Computed values

According to r²SCAN+rVV10, NbSnSb in Fmmm has an integrated solar absorptance A_sol of an optically flat surface of 48 %, a Q_LSP (−ε′/ε″) at 633 nm of 0.00 and a reflectance R at λ = 633 nm of 50 %.